Calculated properties

Hf<sub>2</sub>CrIr<sub>2</sub>CuGa<sub>2</sub> (space group No. 115) | MACE-MPA-0 (machine-learned potential) (remark: without LO-TO splitting) | top optical phonon 209 cm-1
In<sub>2</sub>BP<sub>2</sub>As (space group No. 8) | MACE-MPA-0 (machine-learned potential) (remark: without LO-TO splitting) | top optical phonon 530 cm-1
Ta<sub>3</sub>WS<sub>6</sub> (space group No. 146) | PET-OMat-S (machine-learned potential) (remark: without LO-TO splitting) | top optical phonon 417 cm-1
La<sub>2</sub>PtBi<sub>2</sub> (space group No. 194) | SevenNet-l3i5 (machine-learned potential) (remark: without LO-TO splitting) | top optical phonon 137 cm-1
Zn₄SSeTe₂ (space group C2/m, no. 12) | SevenNet-0 (machine-learned potential) (remark: without LO-TO splitting) | top optical phonon 167 cm-1
ErNiAs (space group No. 216) | HSE06 (remark: without LO-TO splitting) | top optical phonon 187 cm-1
Al<sub>3</sub>N<sub>2</sub>As (space group No. 119), ε<sub>biax</sub> = +1.5% in the (001) plane | r²SCAN (remark: without LO-TO splitting) | top optical phonon 631 cm-1
Hf<sub>3</sub>Nb<sub>2</sub>C<sub>4</sub> (space group No. 12) | PET-MAD-S 1.6 (machine-learned potential) (remark: without LO-TO splitting) | top optical phonon 653 cm-1
Sr<sub>12</sub>Ag<sub>2</sub>InGa (space group No. 65) | MACE-MPA-0 (machine-learned potential) (remark: without LO-TO splitting) | top optical phonon 112 cm-1
BeCd<sub>2</sub>SSe<sub>2</sub> (space group No. 8) | PET-OMat-S+D3(BJ) (machine-learned potential) (remark: without LO-TO splitting) | top optical phonon 550 cm-1
WTaMoNi<sub>5</sub> (space group No. 8) | r²SCAN (remark: without LO-TO splitting) | top optical phonon 269 cm-1
TlMnF6 (space group R-3) | PBEsol (remark: without LO-TO splitting) | top optical phonon 534 cm-1
Ag<sub>2</sub>Co<sub>5</sub>Cu (space group No. 65) | LDA (remark: without LO-TO splitting) | top optical phonon 289 cm-1
Sb2SSe2 (space group Cc) | PBEsol (remark: without LO-TO splitting) | top optical phonon 280 cm-1
Pt<sub>7</sub>Ge (space group No. 225) | PET-OMat-S (machine-learned potential) (remark: without LO-TO splitting) | top optical phonon 192 cm-1
Sc<sub>2</sub>FeAlC (space group No. 123) | MACE-MPA-0 (machine-learned potential) (remark: without LO-TO splitting) | top optical phonon 718 cm-1